Simulation summary

Compound  Case  Theory  Remark  Valence band maximum below the vacuum level [eV]
Mo3S4Te2  isolated sheet, uniaxial Δa/a0 = +1.6% at fixed transverse dimensions, with a the shortest lattice vector  PBE0@PBE  doubtful  5.39
MoO3  sheet, +1.6% biaxial strain in its plane  revPBE  -  8.53
AgBiPCl  sheet, -1% biaxial strain in its plane  rSCAN  doubtful  4.10
ordered W0.25Mo0.75O3  isolated sheet  DFT-r2SCAN  doubtful  8.94
Ga3TeS2  isolated sheet, εyy = +3%, other strain components zero, y in-plane and ⊥ shortest lattice vector  HSE06@PBE  -  6.07
ordered GaSe0.5S0.5  isolated sheet, both in-plane lattice constants changed by -0.5%  DFT (LDA)  doubtful  6.29
InS  sheet  DFT-r2SCAN  -  6.59
SnCdSe2  sheet, +3% uniaxial strain along a shortest lattice vector, other dimensions held  DFT-r2SCAN  doubtful  5.69
ordered Mg0.5Cd0.5Cl2  isolated sheet, uniaxial strain εyy = +2%, y in-plane and ⊥ shortest lattice vector  DFT-PBEsol  -  7.83
Mo2SeS3  sheet, +0.8% uniaxial strain along a shortest lattice vector  HSE06@PBE  -  5.84
Sn2PtSSe5  isolated sheet  DFT (LDA)  doubtful  5.88
ordered GaTe0.5Se0.5  isolated sheet  DFT-HSE06  doubtful  5.86
lithium tetraiodoaluminate  isolated sheet  DFT-PBE  -  5.77
Cd2AsI  sheet  PBE+D3(BJ)  -  4.21
germanium selenide  isolated sheet  DFT-PBEsol  -  4.30
gold(I) bromide  isolated sheet  DFT (LDA)  -  5.25
Sn3PbS2Se2  sheet  DFT-PBEsol  doubtful  4.17
molybdenum disulphide  isolated sheet, uniaxial strain εxx = -1%, x ∥ shortest lattice vector  DFT-r2SCAN  -  6.13
GaSBr  isolated sheet, both in-plane lattice constants changed by +0.5%  DFT-PBEsol  -  6.35
tin monoxide  isolated sheet  DFT-PBEsol  -  5.51
antimony(III) telluride  isolated sheet, uniaxial strain εxx = -0.8%, x ∥ shortest lattice vector  HSE06@PBE  -  5.15
lead(II) oxide  isolated sheet, both in-plane lattice constants changed by +1.5%  DFT-PBE  -  4.44
SnGeSeTe  isolated sheet, uniaxial strain εxx = -1.6%, x ∥ shortest lattice vector  HSE06@PBE  doubtful  4.03
GeGaSbTe4  isolated sheet, both in-plane lattice constants changed by +2.4%  rSCAN  doubtful  5.41